First-principles data

Q: What does r2SCAN+SOC give for a neutral Li-on-Mo antisite defect in layered LiMoO₂ (R-3m) (pure-element reservoirs, 28-atom supercell)?
A: The formation energy E_f is -3.25 eV.

Task: estimate the r²SCAN result for a neutral Rh vacancy in Ba3Rh2O7 (I4/mmm) (24-atom cell, from the pure elements).
Answer: formation energy E_f 3.64 eV

Task: estimate the r²SCAN result for a neutral O monovacancy (site 4 of 4) in K₂TaNbO₆ (Cm) (pure-element reservoirs, 30-atom supercell).
Answer: formation energy E_f 6.32 eV

Q: What does r2SCAN+D3(BJ)-ATM+SOC give for a neutral Ga monovacancy (site 3 of 3) in Ba₂In₃Ga₄Sn (P-4m2) (pure-element reservoirs, 30-atom supercell) (remark: doubtful: it includes the strain energy of another functional's geometry)?
A: The formation energy E_f is 0.84 eV.